First-principles data

r²SCAN0 predicts that ScTaO4 (P-4m2) has a calculated band-gap energy of 5.16 eV.